| Crystal | Symmetry | Case | Theory | Result |
|---|---|---|---|---|
| magnesium cadmium sulfide (MgCd₂S₃) | No. 119 | ε = +1.5% along [001], all other strain components zero | PET-OMAD-S (machine-learned potential) | energy relative to the unstrained cell 1.135 meV/atom; uniaxial stress, positive in tension 1.017 GPa |
| titanium trisulphide | No. 63 | +1.5% equibiaxial strain in (010) | rVV10 | energy relative to the unstrained cell 3.822 meV/atom; mean in-plane stress, positive in tension 2.053 GPa |
| galena (PbS) | Fm-3m | +2% biaxial strain in the (111) plane | LDA | energy relative to the unstrained cell 4.722 meV/atom; mean in-plane stress, positive in tension 1.596 GPa |
| BaCu2GeS4 | P3121 | -0.8% biaxial strain in the (0001) plane | MACE-MPA-0 (machine-learned potential) | energy relative to the unstrained cell 0.862 meV/atom; mean in-plane stress, positive in tension -0.779 GPa |
| scandium indium selenide (ScInSe₂) | No. 194 | -2% equibiaxial strain in (0001) | B1WC | energy relative to the unstrained cell 6.477 meV/atom; mean in-plane stress, positive in tension -2.018 GPa |
| As3 P1 Si2 Zn2 | No. 5 | (001) biaxial strain, ε∥ = +3%, ε⊥ = 0 | PBEsol | energy relative to the unstrained cell 20.48 meV/atom; mean in-plane stress, positive in tension 4.970 GPa |
| Cd4 Mg1 S4 Se1 | No. 160 | +2.4% equibiaxial strain in (11-20) | r2SCAN+D3(BJ) | energy relative to the unstrained cell 8.100 meV/atom; mean in-plane stress, positive in tension 2.173 GPa |
| zirconium selenide (Zr₂Se) | No. 194 | +1.5% equibiaxial strain in (11-20) | PET-MAD-S 1.6 (machine-learned potential) | energy relative to the unstrained cell 4.845 meV/atom; mean in-plane stress, positive in tension 2.362 GPa |
| MgCdZn2S4 | P-42m | -2% biaxial strain in the (001) plane | PBEsol | energy relative to the unstrained cell 3.836 meV/atom; mean in-plane stress, positive in tension -1.471 GPa |
| Al1 As3 Ga3 P1 | No. 38 | +1.5% equibiaxial strain in (001) | PBEsol | energy relative to the unstrained cell 3.551 meV/atom; mean in-plane stress, positive in tension 1.690 GPa |
| spinel trisilicon tetranitride | - | uniaxially strained by +2.4% along [001] | GFN1-xTB (tight binding) | energy relative to the unstrained cell 6.324 meV/atom; uniaxial stress, positive in tension 9.324 GPa |
| SrGaB2O6 | R-3 | -0.5% biaxial strain in the (0001) plane | PET-OMat-S (machine-learned potential) | energy relative to the unstrained cell 0.399 meV/atom; mean in-plane stress, positive in tension -1.083 GPa |
| strontium lead tin oxide (SrPbSn₂O₆) | No. 146 | uniaxially strained by -0.8% along [0001] | PBEsol+D3(BJ) | energy relative to the unstrained cell 0.298 meV/atom; uniaxial stress, positive in tension -0.663 GPa |
| Al1 Ga1 S1 Se1 | No. 156 | (0001) biaxial strain, ε∥ = -3%, ε⊥ = 0 | LDA | energy relative to the unstrained cell 18.08 meV/atom; mean in-plane stress, positive in tension -4.595 GPa |
| Ga2 Se2 Te1 | No. 109 | uniaxially strained by -3% along [001] | r2SCAN | energy relative to the unstrained cell 3.489 meV/atom; uniaxial stress, positive in tension -1.288 GPa |
| Ge5Si | I-4m2 | -0.8% biaxial strain in the (001) plane | Tersoff (force field) | energy relative to the unstrained cell 1.404 meV/atom; mean in-plane stress, positive in tension -1.271 GPa |
| Li2 Rb2 Se1 Te1 | No. 74 | ε = +2% along [001], all other strain components zero | mBEEF | energy relative to the unstrained cell 0.885 meV/atom; uniaxial stress, positive in tension 0.509 GPa |
| indium aluminum nitride (InAlN₂) | No. 156 | -1% equibiaxial strain in (11-20) | PET-MAD-S 1.6 (machine-learned potential) | energy relative to the unstrained cell 2.612 meV/atom; mean in-plane stress, positive in tension -3.298 GPa |
| Hf2 O1 Si1 | No. 194 | +0.5% equibiaxial strain in (0001) | PET-OMat-S (machine-learned potential) | energy relative to the unstrained cell 0.591 meV/atom; mean in-plane stress, positive in tension 1.268 GPa |
| Al1 In3 P3 Sb1 | No. 6 | uniaxially strained by -1.2% along [100] | LDA | energy relative to the unstrained cell 0.668 meV/atom; uniaxial stress, positive in tension -0.689 GPa |
| iron manganese boride (FeMn₃B₂) | No. 42 | -1% equibiaxial strain in (001) | PET-OMat-S (machine-learned potential) | energy relative to the unstrained cell 2.130 meV/atom; mean in-plane stress, positive in tension -3.886 GPa |
| Br1 Cl2 H1 Rb4 | No. 10 | ε = +1% along [100], all other strain components zero | PET-OMAD-S (machine-learned potential) | energy relative to the unstrained cell 0.244 meV/atom; uniaxial stress, positive in tension 0.224 GPa |
| Al3 C2 Ga1 O2 | No. 42 | uniaxially strained by +0.8% along [010] | r2SCAN | energy relative to the unstrained cell 0.524 meV/atom; uniaxial stress, positive in tension 1.831 GPa |
| RbKCaSnO4 | P2/m | -1.5% biaxial strain in the (001) plane | PBEsol+D3 | energy relative to the unstrained cell 4.408 meV/atom; mean in-plane stress, positive in tension -3.240 GPa |